Task: estimate the DFT (r2SCAN) result for Ca3MnN4 [Pnma].
Answer: saturation magnetic polarisation J_s 0.11 T and degree of spin polarisation at the Fermi energy 100 %

Task: estimate the r²SCAN+U result for Ni15O28 [P-1].
Answer: saturation magnetic polarisation J_s 0.026 T